DFT results

| Compound | Space group | System | Method | Remark | E_f [eV] |
|---|---|---|---|---|---|
| W3V2CN4 | #156 | neutral vacant nitrogen site (Va_N) (site 3 of 4), pure-element reservoirs, 40-atom supercell | DFT-HSE06 | doubtful: it includes the strain energy of another functional's geometry | -0.48 |
| Cu2Ag5 | #12 | neutral vacant copper site (Va_Cu), supercell size: 35 atoms, chemical potential limit: Cu-rich | DFT-HSE06 | doubtful: it includes the strain energy of another functional's geometry | 0.44 |
| Cu2Pd9Mg | #123 | neutral vacant palladium site (Va_Pd) (site 4 of 4), pure-element reservoirs, 48-atom supercell | DFT-PBEsol | - | 1.49 |
| AlNiCoNb | #216 | neutral vacant niobium site (Va_Nb), pure-element reservoirs, 32-atom supercell | WC | doubtful: it includes the strain energy of another functional's geometry | 1.34 |
| AgCu4Al3 | Pmma | neutral B interstitial, 32-atom cell, from the pure elements | MACE-MPA-0 (machine-learned potential) | - | 2.18 |
| In4Ga2Te3Se3 | P3m1 | neutral Ga-on-Se antisite (site 2 of 3), 36-atom cell, from the pure elements | PET-OMat-S+D3(BJ) (machine-learned potential) | - | 2.66 |
| Ta4CoAl | P4/mcc | neutral Ta vacancy, 24-atom cell, from the pure elements | r2SCAN+rVV10 | - | 3.85 |
| Nb2VCN2 | P3m1 | neutral N interstitial, 48-atom cell, from the pure elements | DFT-HSE06 | doubtful: it includes the strain energy of another functional's geometry | 3.17 |
| Pb8S4Se3Te | #2 | neutral vacant lead site (Va_Pb) (site 3 of 4), pure-element reservoirs, 32-atom supercell | DFT-r2SCAN | - | 2.53 |
| TiZr2Pb3O9 | #156 | neutral titanium-on-lead antisite defect (Ti_Pb) (site 2 of 3), pure-element reservoirs, 30-atom supercell | DFT-HSE06 | doubtful: it includes the strain energy of another functional's geometry | -0.87 |
| AlRu4Ti3 | #47 | neutral ruthenium-on-aluminum antisite defect (Ru_Al), pure-element reservoirs, 32-atom supercell | PET-OMat-S (machine-learned potential) | - | 2.53 |
| Al2Cs2P2S | #12 | neutral vacant sulfur site (Va_S), pure-element reservoirs, 35-atom supercell | DFT (LDA) | doubtful: it includes the strain energy of another functional's geometry | 3.65 |